Simulation summary

compound; space group; system; functional; result
(01-12)-oriented PdSnF6 surface; R-3; -; r²SCAN; γ_surf 0.43 J/m²
(101)-oriented BiIn3S6 surface; P21/m; -; r2SCAN+rVV10; γ_surf 0.44 J/m²
Sr6Mg23; Fm-3m; -; first-order quasi-harmonic phonons in HSE06 (with r2SCAN's k-mesh correction); proportion of the positive thermal expansion contribution cancelled by negative-Grüneisen phonons at 300 K in HSE06 0.00 %
(111)-oriented TiIrBe2 surface; Fm-3m; -; r²SCAN; work function φ 3.64 eV
MgGa2SnN4; I-42m; -; MPB, on r2SCAN with the gap of HSE06; minimum center-to-center spacing of two waveguides at a wavelength of 532 nm 636 nm
Y2Ge2O7; P43212; -; DD-r2SCANH with spin-orbit coupling; bandgap difference (lowest direct − fundamental, DD-r2SCANH) 0.00 eV
SrZnPF; P4/nmm; -; r²SCAN; E_f -2.12 eV/atom
MgTe; F-43m; -; PBEsol, quasi-harmonic to first order; "αL (directional mean, 300 K, PBEsol) 4.4 ×10⁻⁶ K⁻¹; DFT-PBEsol average linear TEC in the range 300–1000 K 5.1 ×10⁻⁶ K⁻¹; thermodynamic Gruneisen parameter γth from PBEsol at T = 300 K 0.41; PBEsol thermal pressure coefficient at 300 K 0.47 MPa/K"
LiZr2Rh3; P4/mmm; spin-orbit: if heavy; r²SCAN; "electrical resistivity due to phonon scattering at 300 K along the least resistive direction 12.37 μΩ-cm; ratio of the resistivity along the least conductive direction to that along the most conductive 1.23; electrical resistivity due to phonon scattering at 77 K in the Ziman approximation, using r2SCAN with any correction for spin-orbit interaction 2.40 μΩ-cm; relative increase in electron-phonon resistivity with temperature at 300 K in r²SCAN (spin-orbit correction included, if any) 0.357 % per K; Drude momentum relaxation time of electrons at 300 K in r2SCAN, with any spin-orbit coupling correction included 27.4 fs; unscreened plasma frequency (r2SCAN, spin-orbit corrected where applicable) 3.56 eV"
orthorhombic SrGe2; -; -; r²SCAN; "density 4.76 g/cm^3; E_compound − E_competing phases 16 meV/atom; cohesive energy Ec 3.74 eV/atom"
Zr6CO2; P-31m; -; isotropic Eliashberg theory in r2SCAN; isotropic Eliashberg Tc (r2SCAN, SOC-corrected where applicable) 12.1 K
(100)-oriented CaCoSi2 surface; Cmcm; non-spin-polarized; r²SCAN; γ_surf 1.32 J/m²
Zn2TiO4; P4322; -; Meep, on r2SCAN with the gap of HSE06; metalens zone efficiency at 633 nm 34.5 %
Ga3BN4; Pmn21; -; HSE06; calculated electronic band gap 4.03 eV
Ba4Bi2O; I4mm; -; r2SCAN+rVV10; lattice thermal conductivity along the most conductive direction at 300 K (BTE, r2SCAN) 1.61 W m⁻¹ K⁻¹
Cs3GeTe3; C2/c; -; an optimally tuned hybrid (PBE-based); "tuned SR EXX fraction 34.0 %; second central moment of the Wannier function used in the tuning procedure 5.06 Å²"
(10-11)-oriented Ta4C3 surface; R3m; -; r²SCAN; γ_surf 2.70 J/m²
CaAl2Si6O16; P1; -; r²SCAN; "density 2.45 g/cm^3; E_compound − E_competing phases 42 meV/atom; cohesive energy Ec 6.38 eV/atom"
Zr3N2; R-3c; -; r2SCAN, from the optical spectrum; ħω_p (Drude) 3.07 eV
pyrochlore Ca2Sb2O7; -; -; Boltzmann equation in the hybrid HSE06; "proportion of lattice thermal conductivity due to interband phonon tunnelling at 300 K (Boltzmann transport, HSE06) 4.40 %; max-to-min anisotropy ratio of the phonon thermal conductivity at 300 K from HSE06 BTE calculations 1.00; HSE06 Boltzmann-transport lattice thermal conductivity κl along the poorest-conducting direction at 300 K 11.04 W m⁻¹ K⁻¹; mode-averaged phonon linewidth normalized by frequency at 300 K with the HSE06 hybrid functional 1.2 %; κl,avg (HSE06, T = 300 K) 11.04 W m⁻¹ K⁻¹"
La5AlSi2O13; Pm; -; r²SCAN; "density 5.49 g/cm^3; E_compound − E_competing phases 5 meV/atom; cohesive energy Ec 6.91 eV/atom"
Sc5HfC4; C2/m; -; r²SCAN; "max. atomic moment 0.09 μB; Js 0.08 T; absolute spin polarisation at the Fermi level 33 %"
Ag5ScF8; C2; -; HSE06 with independent particles, at long wavelengths; "HSE06 independent-particle birefringence in the long-wavelength limit 0.055; static refractive index (HSE06, independent-particle approximation) 1.67"
Sc2ZnSi2; C2/m; -; r²SCAN; phonon-limited resistivity at 300 K along the most conductive direction (r2SCAN, with any spin-orbit correction) 48.39 μΩ-cm